Simulation summary

| crystal | functional | conduction-band offset (top layer minus the bottom layer) [eV] |
|---|---|---|
| bilayer with MoSe₂ on top of GeSe | r2SCAN+rVV10 with HSE06 band edges | -0.602 |